DFT results

Compound	Symmetry	System	Method	Remark	Result
alpha-quartz SiO2	P3221	Pd on Si's site, in its lowest form at each charge	r²SCAN	the supercell may bias an open shell's anisotropy; not checked against measurements	minimum principal component of the elastic dipole tensor, charge state +1, Fermi level at the valence band maximum (positive for expansion) -4.5 eV; median eigenvalue of Pij for q = +1 and EF = Ev (positive = lattice expansion) -0.4 eV; P_max(q = +1, EF = E_VBM), largest eigenvalue of the elastic dipole tensor (positive = expansion) 6.4 eV
monoclinic HfO2	-	Mn(Hf) center, lowest-energy configuration for each charge state	HSE	the supercell may bias an open shell's anisotropy; not checked against measurements	minimum principal component of the elastic dipole tensor, charge state -2, Fermi level at the valence band maximum (positive for expansion) 1.6 eV; median eigenvalue of Pij for q = -2 and EF = Ev (positive = lattice expansion) 2.9 eV; P_max(q = -2, EF = E_VBM), largest eigenvalue of the elastic dipole tensor (positive = expansion) 10.9 eV
beta-Ga2O3	-	(Va(Ga)–In(Ga)) defect complex, lowest-energy configuration for each charge state	DD-r2SCAN	the supercell may bias an open shell's anisotropy; not checked against measurements	minimum principal component of the elastic dipole tensor, charge state -1, Fermi level at the valence band maximum (positive for expansion) 1.0 eV; median eigenvalue of Pij for q = -1 and EF = Ev (positive = lattice expansion) 7.4 eV; P_max(q = -1, EF = E_VBM), largest eigenvalue of the elastic dipole tensor (positive = expansion) 13.0 eV
HfZrO4	Pc	Ge on Hf's site, an ordered alloy, in its lowest form at each charge	r²SCAN	the supercell may bias an open shell's anisotropy; not checked against measurements	minimum principal component of the elastic dipole tensor, charge state +1, Fermi level at the valence band maximum (positive for expansion) -5.3 eV; median eigenvalue of Pij for q = +1 and EF = Ev (positive = lattice expansion) -1.5 eV; P_max(q = +1, EF = E_VBM), largest eigenvalue of the elastic dipole tensor (positive = expansion) 5.3 eV
Ge	-	Cr(Ge) center, lowest-energy configuration for each charge state	HSE	a doubtful electronic state	minimum principal component of the elastic dipole tensor, charge state -2, Fermi level at the valence band maximum (positive for expansion) -0.6 eV; median eigenvalue of Pij for q = -2 and EF = Ev (positive = lattice expansion) 5.9 eV; P_max(q = -2, EF = E_VBM), largest eigenvalue of the elastic dipole tensor (positive = expansion) 5.9 eV
beta-N4Si3	P63/m	Se(N) center, lowest-energy configuration for each charge state	DD-r2SCAN	a doubtful state; not checked against measurements	minimum principal component of the elastic dipole tensor, charge state -1, Fermi level at the valence band maximum (positive for expansion) 10.5 eV; median eigenvalue of Pij for q = -1 and EF = Ev (positive = lattice expansion) 21.6 eV; P_max(q = -1, EF = E_VBM), largest eigenvalue of the elastic dipole tensor (positive = expansion) 32.1 eV
GaInO4Zn	P2/m	(Va(In)–Sn(In)) defect complex, no cation disorder, lowest-energy defect geometry at each charge	DD-r2SCAN	not checked against measurements	minimum principal component of the elastic dipole tensor, charge state -2, Fermi level at the valence band maximum (positive for expansion) -4.3 eV; median eigenvalue of Pij for q = -2 and EF = Ev (positive = lattice expansion) -1.8 eV; P_max(q = -2, EF = E_VBM), largest eigenvalue of the elastic dipole tensor (positive = expansion) 0.2 eV
4H-SiC	P63mc	vacancy of C next to interstitial H, in its lowest form at each charge	r²SCAN	not checked against measurements	minimum principal component of the elastic dipole tensor, charge state +1, Fermi level at the valence band maximum (positive for expansion) -5.8 eV; median eigenvalue of Pij for q = +1 and EF = Ev (positive = lattice expansion) -0.3 eV; P_max(q = +1, EF = E_VBM), largest eigenvalue of the elastic dipole tensor (positive = expansion) 13.0 eV